First-principles data

Compound	Case	Method	Remark	Vineyard frequency prefactor, [010] crossing hop [THz]	Modulus of the imaginary normal-mode frequency at the saddle-point configuration, across [010] [THz]
single Mo adatom on the Si-terminated C11b MoSi2(101) surface	unreconstructed surface, lowest-energy termination	DFT (r2SCAN)	not checked against measurements; a lower path may exist; this ideal face wouldn't be stable in equilibrium	16	2.3